DFT results

Q: What does PBEsol+D3(BJ) give for an Ag atom occupying a Mg lattice site (site 3 of 3) in ordered Mg0.5Zn0.5O (P3m1) (16.7% Ag doping) (remark: doubtful)?
A: The net spin magnetic moment per cell is 0.064 μB and the max. atomic spin moment m_s is 0.033 μB.

Task: estimate the r²SCAN+D3(BJ) result for an As atom occupying a Se lattice site (site 2 of 3) in ordered GaTe0.25Se0.75 (P3m1) (8.33% As doping) (remark: doubtful: the moment doesn't fit the electron count, so bands are partly filled on this k-mesh).
Answer: net spin magnetic moment per cell 0.741 μB and max. atomic spin moment m_s 0.061 μB

Q: What does DFT-PBE give for a Bi atom occupying a Ti lattice site in ordered Hf0.25Zr0.5Ti0.25O2 (Pm) (1 of 4 replaced) (remark: doubtful)?
A: The net spin magnetic moment per cell is 0.402 μB and the max. atomic spin moment m_s is 0.070 μB.

Q: What does WC give for an In atom occupying a Mg lattice site (site 2 of 2) in ordered Cd0.25Mg0.5Zn0.25Te (Cm) (12.5% In doping) (remark: doubtful)?
A: The net spin magnetic moment per cell is 0.152 μB and the max. atomic spin moment m_s is 0.045 μB.

Q: What does PBE+D3(BJ) give for a Pb atom occupying an Al lattice site in gallium aluminum oxide (GaAlO3) (P-1) (1 of 6 replaced)?
A: The net spin magnetic moment per cell is 0.925 μB and the max. atomic spin moment m_s is 0.221 μB.

Q: What does r²SCAN+D3(BJ) give for an In atom occupying a Zn lattice site (site 2 of 2) in 4H-ZnS (25% In doping) (remark: doubtful: the moment doesn't fit the electron count, so bands are partly filled on this k-mesh)?
A: The net spin magnetic moment per cell is 0.841 μB and the max. atomic spin moment m_s is 0.152 μB.

Task: estimate the HSEsol result for Ti substituting for Sb (site 1 of 2) in hexagonal GeSb4Te7 (P-3m1) (8.33% Ti).
Answer: net spin magnetic moment per cell 1 μB and max. atomic spin moment m_s 0.947 μB

Q: What does DFT-PBEsol give for a Mn atom occupying a Fe lattice site in rhombohedral BiFeO3 (1 of 6 replaced)?
A: The net spin magnetic moment per cell is 1 μB and the max. atomic spin moment m_s is 3.389 μB.

Q: What does DFT-PBE give for a neutral Cr vacancy in chromium fluoride (CrF3) (R-3c) (supercell size: 32 atoms)?
A: The net spin magnetic moment per cell is 18 μB and the max. atomic spin moment m_s is 2.223 μB.

Task: estimate the DFT-PBEsol result for a F atom occupying an O lattice site (6-fold site) in strontium titanium ruthenium oxide (Sr2TiRuO6) (I4/m) (16.7% F doping).
Answer: net spin magnetic moment per cell 0.834 μB and max. atomic spin moment m_s 0.614 μB

Q: What does DFT-PBEsol give for a Mo atom occupying a Sb lattice site in BSbO4 (I41/amd) (12.5% Mo doping)?
A: The net spin magnetic moment per cell is 0.969 μB and the max. atomic spin moment m_s is 0.526 μB.

Task: estimate the MS2 result for a neutral Ca vacancy in calcite CaCO3 (R-3c) (40-atom cell).
Answer: net spin magnetic moment per cell 2 μB and max. atomic spin moment m_s 0.148 μB

Q: What does DFT-r2SCAN give for a Eu atom occupying an In lattice site in ordered In0.5Ga0.5N (P-4m2) ((001) biaxial strain ε_∥ = -0.5% (ordered-cell indexing), 25% Eu)?
A: The net spin magnetic moment per cell is 6 μB and the max. atomic spin moment m_s is 5.992 μB.

Q: What does r²SCAN+D4 give for a neutral Ga vacancy (site 2 of 3) in Ga3AlO6 (R3) (40-atom cell)?
A: The net spin magnetic moment per cell is 3 μB and the max. atomic spin moment m_s is 0.565 μB.

Task: estimate the DFT-r2SCAN result for a neutral native Se interstitial in marcasite-type FeSe2 (supercell size: 24 atoms) (remark: doubtful).
Answer: net spin magnetic moment per cell 2 μB

Task: estimate the DFT-PBEsol result for a neutral K vacancy in KNaI2 (R-3m) (28-atom cell) (remark: doubtful: the moment doesn't fit the electron count, so bands are partly filled on this k-mesh).
Answer: net spin magnetic moment per cell 0.831 μB and max. atomic spin moment m_s 0.064 μB

Q: What does RPBE give for a Co atom occupying a Fe lattice site in iron pyrite (FeS2) (1 of 8 replaced) (remark: doubtful)?
A: The net spin magnetic moment per cell is 0.294 μB and the max. atomic spin moment m_s is 0.159 μB.

Q: What does r²SCAN+D3(BJ) give for a S atom occupying an I lattice site in BiSeI (Pnma) (1 of 8 replaced)?
A: The net spin magnetic moment per cell is 0.997 μB and the max. atomic spin moment m_s is 0.447 μB.

Q: What does DFT-PBEsol give for a neutral Si-on-Ru antisite in FeSi-type RuSi (P213) (supercell size: 32 atoms) (remark: doubtful)?
A: The net spin magnetic moment per cell is 0.269 μB and the max. atomic spin moment m_s is 0.028 μB.

Q: What does DFT-PBE give for a C atom occupying a N lattice site (site 2 of 6) in ordered In0.5Al0.5N (Cm) (1 of 18 replaced)?
A: The net spin magnetic moment per cell is 1 μB and the max. atomic spin moment m_s is 0.351 μB.

Q: What does PBE+D3(BJ) give for a Bi atom occupying a S lattice site (site 1 of 3) in tin titanium sulfide (SnTi2S6) (P-3m1) (4.17% Bi doping) (remark: doubtful)?
A: The net spin magnetic moment per cell is 0.368 μB and the max. atomic spin moment m_s is 0.065 μB.

Task: estimate the r²SCAN+rVV10 result for a Nb atom occupying a Hf lattice site in ordered BaHf0.5Zr0.5O3 (P4/mmm) (1 of 4 replaced) (remark: doubtful: the moment doesn't fit the electron count, so bands are partly filled on this k-mesh).
Answer: net spin magnetic moment per cell 0.645 μB and max. atomic spin moment m_s 0.227 μB

Q: What does DFT-PBEsol give for a neutral Bi vacancy in a sheet of bismuth telluride (Bi2Te3) (supercell size: 35 atoms)?
A: The net spin magnetic moment per cell is 1 μB and the max. atomic spin moment m_s is 0.114 μB.

Task: estimate the PBE+D3(BJ) result for a Ge atom occupying a B lattice site in calcite LuBO3 (1 of 6 replaced).
Answer: net spin magnetic moment per cell 1 μB and max. atomic spin moment m_s 0.597 μB

Task: estimate the DFT-r2SCAN result for a neutral native Ge interstitial in B35 FeGe (supercell size: 36 atoms) (remark: doubtful).
Answer: net spin magnetic moment per cell 38.3 μB

Task: estimate the r²SCAN+D3(BJ) result for a neutral S vacancy (site 8 of 8) in hafnium tin sulfide (HfSn3S8) (Cm) (supercell size: 24 atoms) (remark: doubtful).
Answer: net spin magnetic moment per cell 0.192 μB and max. atomic spin moment m_s 0.021 μB

Task: estimate the MS2 result for a Sc atom occupying a Hf lattice site (site 3 of 3) in intermetallic Hf5Co4Ni (P4/mmm) (10% Sc doping) (remark: doubtful).
Answer: net spin magnetic moment per cell 8.956 μB and max. atomic spin moment m_s 1.372 μB

Task: estimate the DFT (LDA) result for a neutral As vacancy in lithium beryllium arsenide (LiBeAs) (P4/nmm) (supercell size: 48 atoms) (remark: doubtful).
Answer: net spin magnetic moment per cell 0.000 μB and max. atomic spin moment m_s 0.000 μB

Q: What does DFT-r2SCAN give for Cd substituting for Li (9-fold site) in hexagonal Li3P (P63/mmc) (under +2% of biaxial strain in the (0001) plane, 1 in 54) (remark: doubtful)?
A: The net spin magnetic moment per cell is 0.250 μB and the max. atomic spin moment m_s is 0.017 μB.

Q: What does HSEsol give for a Se atom occupying a Cl lattice site in potassium palladium chloride (K2PdCl6) (Fm-3m) (1 of 24 replaced) (remark: doubtful)?
A: The net spin magnetic moment per cell is 3 μB and the max. atomic spin moment m_s is 1.054 μB.

Q: What does PBE+D3(BJ) give for an As atom occupying a Se lattice site (site 4 of 7) in ordered In0.875Ga0.125Te0.125Se0.875 (P3m1) (1 of 28 replaced) (remark: doubtful: the moment doesn't fit the electron count, so bands are partly filled on this k-mesh)?
A: The net spin magnetic moment per cell is 0.554 μB and the max. atomic spin moment m_s is 0.057 μB.

Task: estimate the DFT-PBEsol result for Sb substituting for S (next to 1 Be and 3 Zn) in Mg2BeZn2S5 (R3m) (1 in 20) (remark: doubtful: the moment doesn't fit the electron count, so bands are partly filled on this k-mesh).
Answer: net spin magnetic moment per cell 0.556 μB and max. atomic spin moment m_s 0.075 μB